Within HSE06-D3(BJ)//r2SCAN+rVV10, the etch step (*GeH)(*Si)2Si(OH) + H2O(g) + H2O(g) → (*Si)2Si(OH)2 + *GeH2 + H2O(g) (H2O breaking the Si-Ge dimer bond, with a second H2O as the proton's relay) on (OH + H)/Si₀.₅Ge₀.₅(100) (one Si–OH and one Ge–H per dimer, alternate sides of the row) (reactant geometry at Si: r(Si–O) = 1.66, r(Si–Si) = 2.35 and 2.36, r(Si–Ge) = 2.47 Å, scissile bond 2.47 Å, A_cell = 1.22 nm²) (remark: not checked against measurements; one random arrangement of the alloy) is found to have a total adsorption energy of the two co-adsorbed reactants (negative for exothermic adsorption) of -1.26 eV, a reaction energy ΔEr (free reactants → free products) of -0.93 eV, a final-state energy relative to the separated reactants (products still adsorbed) of -1.26 eV and a desorption energy of the gas-phase product of 0.33 eV.

The etch step (*O)3Si(NH2) + HF(g) + H2O(g) → (*O)2SiF(NH2) + *OH + H2O(g) (HF breaking the Si-O back bond, with H2O as the proton's relay) on α-cristobalite SiO2(101) with 4.9 NH2 per nm² (1.63 nm² cell) was studied in HSE06-D3(BJ)//r2SCAN+rVV10 (remark: not checked against measurements; the surface is metastable, as it has a lower form), where its total adsorption energy of the two co-adsorbed reactants (negative for exothermic adsorption) equals -1.28 eV, its reaction energy ΔEr (free reactants → free products) equals 0.53 eV, its ΔE on going from isolated reactants to isolated products at the preferred site among those tested equals -0.42 eV and its final-state energy relative to the separated reactants (products still adsorbed) equals -0.09 eV.

Within RPBE//r2SCAN+rVV10, the etch step (*Ge)2(*GeH)Ge(SH) + HF(g) + HF(g) → (*Ge)2(*GeH)GeF + HF(g) + H2S(g) (HF replacing SH, with a second HF as the proton's relay) on SH,H-co-terminated Ge(100)-(2×1), one SH and one H per dimer, with same-side placement of every SH in the row (one Ge atom whose starting neighbours are S at 2.26, Ge at 2.45, Ge at 2.46 and Ge at 2.50 Å, A = 1.28 nm²) (remark: not checked against measurements) is found to have a total adsorption energy of both molecules before reaction, negative if bound of -0.23 eV.

Within HSE06-D3(BJ)//r2SCAN+rVV10 with a ωB97M-V cluster correction, the reaction N-Zr(NMe2)3* + NH3 + NH3 → N-Zr(NH2)(NMe2)2* + HNMe2 + NH3 (co-reactant's ligand exchange; following N-H* + Zr(NMe2)4 → N-Zr(NMe2)3* + HNMe2; the grafted Zr is bonded to one NH and one NH2 of the surface) on β-Si3N4(0001) with 6.0 NH2 and 6.0 NH per nm² (1.50 nm² cell) (remark: not checked against measurements; includes a rearrangement of the surface) is found to have an E_coads of both molecules prior to reaction, negative for binding of -0.94 eV.

The etch step (*Si)(*SiH)2SiF + HF(g) + H2O(g) → (*Si)(*SiH)SiF2 + *SiH2 + H2O(g) (HF breaking the Si-Si chain bond, with H2O as the proton's relay) on Si(110) with a monolayer of H (one on each outermost Si atom) (cell area 1.25 nm²) was studied in HSE06-D3(BJ)//r2SCAN+rVV10 (remark: not checked against measurements), where its total adsorption energy of the two co-adsorbed reactants (negative for exothermic adsorption) equals -0.77 eV, its reaction energy ΔEr (free reactants → free products) equals -0.24 eV, its final-state energy relative to the separated reactants (products still adsorbed) equals -0.43 eV and its desorption energy of the gas-phase product equals 0.19 eV.